Computed values

* ordered Cs₂Rb₀.₅K₀.₅Bi (P6̄, No. 174): GGA-PBEsol DOS within ~0.4 eV of EF 0.739 states/eV per atom, total-energy difference E − E(ordered P6̄m2) -0.945 meV per atom
* Mg2SnCdSe4 (C2/m), -1.5% biaxial strain in the (010) plane: HSE V/N 22.4 A^3/atom
* Si4 Ta1 W2 Zr1 (C2/m, No. 12): GGA-PBEsol V/N 15.5 A^3/atom
* Ag1 Al3 (P6₃/mmc, No. 194): r²SCAN DOS within ~0.2 eV of EF 0.426 states/eV per atom